Q: What does r2SCAN+rVV10 give for the reaction C6H6N* + H2 → aniline + H* at a full inhibitor layer of aniline (bound by aniline → C6H6N* + ½ H2; 1.9 per nm²) on bare Ru(0001) slab (1.57 nm² periodic slab model)?
A: The transition-state Bader charge of the reacting N atom is -1.17 e.